## K2TeBr4 [I4/mmm]
r2SCAN+rVV10 results
bulk elastic modulus: 14 GPa

## niobium manganese nickel arsenide (NbMn2NiAs2) [Pmc21]
DFT (r2SCAN) results
bulk elastic modulus: 129 GPa

## B27-titanium monoboride
DFT (r2SCAN) results
bulk elastic modulus: 216 GPa

## 6H-Ba3Cr2WO9 [P63/mmc]
DFT (r2SCAN) results
bulk elastic modulus: 141 GPa

## CoPO4 [Cc]
r2SCAN+U+rVV10 results
bulk elastic modulus: 20 GPa

## Sr4FeIrO8 [Cmmm]
DFT (r2SCAN) results
bulk elastic modulus: 129 GPa

## potassium iron titanium oxide (KFeTi3O8) [Cm]
r2SCAN+U results
bulk elastic modulus: 138 GPa

## aluminum vanadium oxide (Al4V2O9) [P-3c1]
r2SCAN+U results
bulk elastic modulus: 245 GPa